Calculations on the gas-phase reaction TiCp(OMe)3 + NH3 → TiCp(NH2)(OMe)2 + MeOH with ωB97M-V//PBE0-D3(BJ) (remark: not checked against measurements) yield a ΔH_rxn at 298 K of 61.1 kJ/mol, a Gibbs energy change on reaction at 298 K and 1 bar of 57 kJ/mol, a Gibbs energy change on reaction at 500 K and 1 bar of 52 kJ/mol and a Gibbs energy change on reaction at 700 K and 1 bar of 47 kJ/mol.

Calculations on the reaction H2O* → OH* + H* on Si-terminated CoSi2(111) with r²SCAN+rVV10//rev-vdW-DF2 (remark: not checked against measurements) yield a reaction energy E_rxn, non-interacting separate adsorbates of -0.87 eV.

With rev-vdW-DF2//r²SCAN+rVV10, we obtain for the reaction SiMe3(NMe2) → SiMe3* + NMe2* (dissociative adsorption) on bare Pt(111) facet (1.07 nm² cell) (remark: not checked against measurements; its electronic state is in doubt) a ΔE_ads before reaction (negative if bound) of -1.20 eV, a reaction energy with the separated reactants as the zero of energy, to the product of -0.99 eV and a reaction energy at the most stable site found, from separated reactants to product of -1.43 eV.

With rev-vdW-DF2, we obtain for the reaction Ti(CH3CH(CH3)O)3N* → Ti(CH3CH(CH3)O)2N* + CH3CH(CH3)O* on N/Ti-terminated TiN(100) (remark: this method puts whole depositions too far uphill) a reaction energy E_rxn, non-interacting separate adsorbates of 0.67 eV.

Calculations on the point defect P_Ga in cubic GaAs (charge +1, spin 1/2, about C3v symmetry, nucleus: P with 4 As at 2.42 to 2.46 Å, part of the defect, 2.46 Å from the atom with the most spin) with PBEsol on HSE06 geometries (remark: the isotropic part lacks core polarization; in a test radical the isotropic part was over 25% off the all-electron value) yield a ³¹P Fermi contact hyperfine constant of 2391 MHz and a ³¹P anisotropic hyperfine coupling constant b (A∥ = a + 2b) of 6.64 MHz.

Calculations on thermal ALD of Ir on Ir(111) from Ir(MeCp)(chd), then NH3, then H2 (doses: 10 Pa for 2 s then 100 Pa for 10 s then 100 Pa for 10 s, with 5 s purges, chd: 1,3-cyclohexadiene) with a mean-field microkinetic model on optB88-vdW//rev-vdW-DF2 (worse than guessing on published processes) (remark: this model missed its lab check; the model has no sink for the precursor's carbon, so any that stays limits growth; self-limited growth) yield a net number of Ir atoms deposited per unit area per cycle at 400 °C of 2.2 atoms/nm².

Calculations on isolated K atom on defective free-standing ML 1T-HfS2 (one V_S, upper S sublayer) (where it lands from above) with r²SCAN+rVV10 (remark: this method missed its lab check) yield a z (mid-plane of the sheet = 0) of 3.25 Å.

Calculations on the reaction CH2CCH* → CH2C* + CH* on Al/Sc-terminated Al3Sc(111) with optB88-vdW//rev-vdW-DF2 (remark: the same calculation in rev-vdW-DF2 missed its lab check) yield a reaction barrier measured from the adsorbed reactant of 0.90 eV.

Calculations on the gas-phase dissociation V(O)Me2 → VMe2 + O with ωB97M-V//ωB97X-D3(BJ) (remark: not checked against measurements; unsure, as CCSD(T) disagrees) yield a BDE(0 K) of 6.22 eV.

Calculations on a B atom (bonded to 3 C, and to N of the surface) of intact adsorbed BMe3 on β-Si3N4(0001) surface with 6.0 NH2 and 6.0 NH groups per nm² (coverage 0.67 per nm²) with HSE06 ΔSCF on r²SCAN+rVV10 geometries (remark: its lab check passed, but had no case like this) yield a B 1s BE (vs. E_vac of the adsorbate-free surface, one-point calibration to experiment) of 192.05 eV.

Calculations on the reaction HfCl4 → HfCl3* + Cl* at a full inhibitor layer of isopropanol (bound by iPrOH → C3H7O* + ½ H2; 3.8 per nm²) on Ru (0001), bare (1.57 nm² cell) with optB88-vdW//r²SCAN+rVV10 (remark: not checked against measurements; the inhibitors move aside, over an unknown barrier) yield a reaction energy with the products still adsorbed, referenced to the separated reactants of -1.44 eV.

With PBEsol ΔSCF on r²SCAN+rVV10 geometries, we obtain for an F atom (bonded to Si of the surface; F-surface Si 1.65 Å) of reacted NF3 (split into N (on Si) and 3 × F (on Si)) on Cl-terminated Si(100)-(2×1) (one Cl per dimer atom) (coverage 0.85 per nm²) (remark: other products may be lower) a F 1s BE (vs. E_vac of the adsorbate-free surface, one-point calibration to experiment) of 691.21 eV.

Calculations on the point defect Cd_Ge in GeSi3 [#115] (an ordered alloy, with the pure elements as reservoirs) with rev-vdW-DF2 with HSE06 band edges (remark: not checked against measurements) yield an energy of defect formation with the Fermi level at the gap centre of 2.39 eV and a favored charge state for the Fermi level at the gap center of -1 e.

With r²SCAN-D4/SMD//B3LYP-D4, we obtain for the aqueous oxidation of the Ge-Ge bond of GeH3-GeH3 (a cluster model of germanium) by peracetic acid (3 further explicit waters, etchant at 1 mol/L, one-step oxidation) (remark: this method missed its lab check; the change with temperature is unreliable; B3LYP-D4 and ωB97M-V disagree, so the saddle may be misplaced; ωB97M-V's barriers for Ge and SiGe are far above those from measured etch rates) a log10(k_Eyring/s⁻¹) per bond at 80 °C with 1 mol/L etchant of -2.6.

Calculations on the C_Si–O_i center in quartz (SiO2) [#154] (charge +1, C1 symmetry, local vibrational mode: the 2nd highest of 2) with RPBE at r²SCAN's lattice (remark: its lab check passed, but had no case like this) yield a wave number within the harmonic approximation of 1438 cm-1.

Calculations on an m-HfO2 (-101) slab in vacuum (P21/c, 8 cation layers) (at -3% biaxial strain, bare) with r²SCAN+rVV10 (remark: not checked against measurements; the k-mesh can miss a band edge) yield an EA (bulk band edge, mean of both faces) of 2.41 eV.